Computed values

In4PSb3 (I-42m) by AM05 → wavenumber of the lowest-lying optical phonon at the Brillouin zone centre (negative if imaginary) 44.00 1/cm
S (P3221) by PET-MAD-S 1.6 (machine-learned potential) → wavenumber of the lowest-lying optical phonon at the Brillouin zone centre (negative if imaginary) 96.70 1/cm